Calculated properties

1. CaMgSe<sub>2</sub> in #123: WC m<sub>h</sub>* (harmonic average over directions) 0.315 m_0
2. Sr2BN2I in R-3m: revTPSS (remark: doubtful) m<sub>h</sub>* (harmonic average over directions) 3.512 m_0
3. BiCs<sub>2</sub>LaTe<sub>4</sub> in #10: vdW-DF-cx m<sub>h</sub>* (harmonic average over directions) 0.541 m_0
4. SrCaMgSe3 in C2/c: r2SCAN+D3(BJ)-ATM m<sub>h</sub>* (harmonic average over directions) 0.448 m_0, maximum zone-centre vibrational frequency of the computational cell 253.3 cm^-1
5. HgMg<sub>2</sub>S<sub>4</sub>Zn in #121: r2SCAN m<sub>h</sub>* (harmonic average over directions) 0.502 m_0
6. Ba3PtO4 in I4/mmm: LDA (remark: doubtful) m<sub>h</sub>* (harmonic average over directions) 2.578 m_0
7. Mg<sub>5</sub>S<sub>4</sub>Se in #12: r2SCAN (remark: doubtful) m<sub>h</sub>* (harmonic average over directions) 0.729 m_0
8. MgSTe<sub>3</sub>Zn<sub>3</sub> in #38: r2SCAN m<sub>h</sub>* (harmonic average over directions) 0.311 m_0
9. Cu<sub>2</sub>GaO<sub>4</sub>Sc in #164: v2-sregTM (remark: doubtful) m<sub>h</sub>* (harmonic average over directions) 2.175 m_0
10. lithium hexafluorosilicate in #162: SCAN (remark: doubtful) m<sub>h</sub>* (harmonic average over directions) 6.451 m_0
11. Br<sub>4</sub>CsIn<sub>3</sub> in #65: r2SCAN+SOC (remark: doubtful) m<sub>h</sub>* (harmonic average over directions) 0.367 m_0
12. Ag<sub>2</sub>GeMgSe<sub>4</sub> in #82: PBEsol m<sub>h</sub>* (harmonic average over directions) 0.183 m_0